* surface-hydroxylated m-HfO2(-111) (2.3 OH_t and 2.3 OH_br per nm²), C atom (bonded to H and 2 C; one of 5 alike) of intact adsorbed PhSH, surface coverage 0.76 nm⁻²: r2SCAN ΔSCF on r2SCAN+rVV10 geometries (remark: not checked against measurements) core-level C 1s binding-energy shift (relative to C bonded to H and 2 C in gaseous PhSH, a mean over 5 such atoms) -0.53 eV, initial-state part of the C 1s shift (relative to C bonded to H and 2 C in gaseous PhSH, a mean over 5 such atoms) 0.42 eV, final-state (screening) part of the C 1s shift (relative to C bonded to H and 2 C in gaseous PhSH, a mean over 5 such atoms) -0.95 eV
* a-SiO2 with OH coverage of 4.1 nm⁻², C atom (in a molecule with no bond to the surface; bonded to H, 2 C and Ru; one of 4 alike) of intact adsorbed tricarbonyl(1,3-cyclohexadiene)ruthenium, surface coverage 0.69 nm⁻²: HSE06 ΔSCF on r2SCAN+rVV10 geometries (remark: not checked against measurements; one small patch, and a learned potential made the glass; the surface is metastable, as it has a lower form) core-level C 1s binding-energy shift (relative to C bonded to H, 2 C and Ru in gaseous Ru(chd)(CO)3, a mean over 4 such atoms) -0.76 eV